DFT results

formula  system  theory  remark  initial-state oxygen 1s core-electron binding energy minus its mean value in the film without defects [eV]  initial-state ΔBE(O 1s) vs. the same atom without the defect [eV]
a-InGaZnO4 (low density, 5.24 g/cc)  O atom (bonded to 2 In and 2 Zn; 2.89 Å from the defect) at interstitial H (charge -1; as H on metal; nearest metals Zn at 1.8 Å, In at 1.9 Å, Zn at 2.7 Å, Ga at 2.7 Å and In at 2.8 Å)  r2SCAN meta-GGA  not checked against measurements; a learned potential made the glass; usually not the lowest form at this charge; includes a lasting rearrangement of the glass; without the cell's charged background, about 0.2 eV higher per unit of positive charge; with the core hole its sign may differ  0.26  -0.07